Computed values

Q: What does TASK give for a Ge vacancy near the SiO$_2$/Si$_{0.5}$Ge$_{0.5}$(001) interface (Si$_{0.5}$Ge$_{0.5}$ strained to Si) (z = 2.0 Å into Si$_{0.5}$Ge$_{0.5}$, with z = 0 at interface 2, site surrounded by 1 Ge and 3 Si nearest neighbours) (remark: one site in one model; one charge is only metastable; the defect moves or rebonds away from this site; includes a wider rearrangement of the stack; its rebonding leaves an atom further out short of a bond; not converged with the cell's size; the same calculation in HSE06 missed its lab check)?
A: The 0/-3 CTL relative to the Si$_{0.5}$Ge$_{0.5}$ VBM is 0.73 eV.